Within GGA-PBEsol, a zinc atom occupying a platinum lattice site (ZnPt) in Mg₆PtIn₂ (P31m) (1 of 6 replaced) is found to have a substitution energy of 1.65 eV.
PtAu (Pmmn) was studied in HSE12s, where its computed band gap equals 0.00 eV. Experiment gives Au0.5Pt0.5 (alloy) a band gap of 0 eV (metallic, no gap).
The (100) surface of ZrNbNO3 (P21) (14.9 Å film) was studied in r²SCAN, where its electron affinity equals 4.25 eV.
The (110) surface of GdAg₂ (I4/mmm) (13.0 Å thin film) was studied in GGA-PBEsol, where its magnetic moment equals 2.38 μB per atom.
Within LAK, the (010) surface of MgZn₂S₃ (Imm2) (17.4 Å thin film) is found to have an ionization energy of 6.86 eV.
FeBi₂O₆ (P4₂/mnm) was studied in HSE, where its largest spin moment on one atom equals 2.107 μB.
Within HSE, a neutral tellurium monovacancy (VTe) (next to 1 Cd, 1 Hg and 2 Mg) in MgCd₂HgTe₄ (Pm) (simulation box of 32 atoms) is found to have a mean outward shift of the defect site's first shell of neighbours of -0.171 Å and a largest shift of a host atom of 1.977 Å.
Al5P2As2Sb (Cm) was studied in PET-OMAD-S (machine-learned potential) (remark: without LO-TO splitting), where its highest zone-center phonon equals 419 cm⁻¹.